Simulation summary

We ran LDA on Ti4S5O (space group C2) (remark: doubtful: it includes the strain energy of another functional's geometry) and found that its energy of mixing from Ti2O3 and Ti2S3 in the Immm structure is 106.7 meV/atom.